Calculated properties

[PBE+D3(BJ)] CdMgZn2S2Se2 (P2) (remark: doubtful: it includes the strain energy of another functional's geometry): CdZn3S2Se2–CdMg3S2Se2 mixing energy (Cmm2 endmembers as reference) = 5.303 meV atom⁻¹